Computed values

hybrid DFT (HSE06) predicts that PbTeO4 [#14] has a calculated band gap E_g of 3.2 eV. AMSET without the carriers' screening of phonons (r2SCAN's bands fitted to HSE06's, with spin-orbit coupling) gives Sc5Pt2Au3PbSn2Bi2 [Imm2] (temperature: 300, bands: hse06, carriers: holes, doping: 19) a Seebeck coefficient calculated with AMSET at 300 K and a hole concentration of 10¹⁹ cm⁻³ of 277 uV/K, an AMSET-calculated p-type power factor maximized over carrier concentration at 300 K of 63.1 μW/(cm K²), a p-type PF_max (AMSET, best axis, 300 K) of 67.7 μW/(cm K²), a ratio of the maximum p-type power factor along the best axis to the worst-axis power factor at the same carrier concentration (AMSET, 300 K) of 1.1 and a maximum p-type thermoelectric figure of merit at 300 K (assumed κ_L) of 1.01. r2SCAN+rVV10 predicts that CaGa2Ge2As2 [#166] has a decomposition energy (negative if stable) of -5 meV atom⁻¹. hybrid DFT (HSE06) predicts that LiBeSb [R3m] has a calculated band gap E_g of 1.5 eV. DFT (r2SCAN) predicts that SrCu2Al [P63/mmc] (spin-orbit: if heavy) has a ρ_ph(300 K) along the best-conducting direction (r2SCAN, SOC-corrected where applicable) of 7.36 micro-ohm cm, a resistivity anisotropy ρ_max/ρ_min (r2SCAN, with any spin-orbit correction) of 7.66, a r2SCAN Ziman electron-phonon resistivity at 77 K, SOC-corrected where applicable of 1.73 micro-ohm cm, a temperature coefficient of the phonon-limited resistivity at 300 K (r2SCAN, with any spin-orbit correction) of 0.360 % per K, a τ_Drude (300 K, r2SCAN, SOC-corrected where applicable) of 14.3 fs and a r2SCAN plasma energy including any spin-orbit correction of 5.75 eV. r2SCAN+rVV10 predicts that the (101) surface of BiNb3SbTe5 [Fmm2] (remark: may be polar) has an E_surf of 1.1 J/m². DFT (r2SCAN) gives NaSrCa2Nb4O12 [#59] a ΔE_f of -3.0 eV/atom. AMSET without the carriers' screening of phonons (r2SCAN's bands fitted to HSE06's, with spin-orbit coupling) predicts that La3InPo6 [#36] (temperature: 900, bands: hse06, carriers: holes, doping: 19) has a Seebeck coefficient calculated with AMSET at 900 K and a hole concentration of 10¹⁹ cm⁻³ of 331 uV/K, an AMSET-calculated p-type power factor maximized over carrier concentration at 900 K of 7.2 μW/(cm K²), a p-type PF_max (AMSET, best axis, 900 K) of 10.8 μW/(cm K²), a ratio of the maximum p-type power factor along the best axis to the worst-axis power factor at the same carrier concentration (AMSET, 900 K) of 2.1 and a maximum p-type thermoelectric figure of merit at 900 K (assumed κ_L) of 0.51. DFT (r2SCAN) gives Sc8O5N [#47] a total magnetic moment per atom of 0.0 μ_B/atom. hybrid DFT (HSE06) gives OF2 [#41] a calculated band gap E_g of 5.6 eV. DFT (r2SCAN) gives BiTa3O10 [#25] a minimum splitting between the top two valence bands near the VBM of 0.02 eV and an absolute VBM offset between spin channels of 0.00 eV. DFT (r2SCAN) gives Mo4RuAl6B4 [#71] a shear modulus μ of 149 GPa and a Young's modulus E of 362 GPa. Boltzmann equation in r2SCAN+rVV10 predicts that ReB2S4 [#2] (temperature: 300) has a mean κ_lat at T = 300 K obtained by solving the phonon Boltzmann equation with r2SCAN force constants of 58.31 W/(m K), a mean relative phonon linewidth at 300 K (dispersion-corrected r2SCAN) of 0.3 % and a relative coherence contribution to the lattice thermal conductivity at 300 K (BTE, r2SCAN) of 1.00 %. DFT (r2SCAN) gives Pd3SnO8 [#14] a ΔE_f of -0.8 eV/atom. r2SCAN+U predicts that Ac2Cu2O5 [Pbam] has a bulk elastic modulus of 137 GPa. HSE06 with independent particles, at long wavelengths predicts that Mg2AsI6Br [P-1] (wavelength: 589) has a HSE06 independent-particle refractive index in the long-wavelength limit of 2.19 and a long-wavelength birefringence in the independent-particle approximation with HSE06 bands of 0.142. r2SCAN+U gives MoO2F [#176] a cell volume per atom of 16 Å³/atom. PBEsol, harmonic gives OsTeSe [#198] (element: Te) a Te RMS thermal displacement per Cartesian direction at 298 K from PBEsol of 0.056 angstrom. full matrix elements in PBEsol, on HSE06's bands predicts that wurtzite AlAs (carriers: holes) has a hole mobility μ_h (full matrix elements) of 250 cm2/V·s. r2SCAN+U gives O3-NiO2 a total magnetic moment per atom of 0.0 μ_B/atom. DFT (r2SCAN) gives BeAl2HfN4 [Pc] a total magnetic moment per atom of 0.0 μ_B/atom. DFT (r2SCAN) predicts that ordered Ga0.5Al0.5SeBr [#6] has a shear modulus μ of 10 GPa and a Young's modulus E of 24 GPa. rev-vdW-DF2 predicts that PdRe2O8 [C2221] has a total magnetic moment per atom of 0.0 μ_B/atom. r2SCAN+rVV10 gives the (11-1) surface of SiPF7 [P1] an E_surf of 0.1 J/m². hybrid DFT (HSE06) predicts that Pb3MoO6 [C2/c] has a cell volume per atom of 18 Å³/atom. DFT (r2SCAN) predicts that Mg4FeS5 [R-3m] has a total magnetic moment per atom of 0.0 μ_B/atom. r2SCAN+U predicts that the (210) surface of MgVO2 [P4/mmm] (remark: may be polar) has an E_surf of 1.7 J/m². r2SCAN+rVV10 gives Mn2SnTe4 [#62] a ΔE_f of -0.4 eV/atom. DFT (r2SCAN) predicts that Sc3TeSe [#186] has a cell volume per atom of 24 Å³/atom. DFT (r2SCAN) gives NbMnB4 [#191] a cell volume per atom of 9 Å³/atom. r2SCAN+rVV10 gives La3Ag3Bi4 [#220] a ρ_calc of 9.44 g/cm^3, a decomposition energy (negative if stable) of 38 meV atom⁻¹ and an E_coh per atom of 4.00 eV/atom. hybrid DFT (HSE06) gives Mg4ZrN4 [#63] a cell volume per atom of 13 Å³/atom.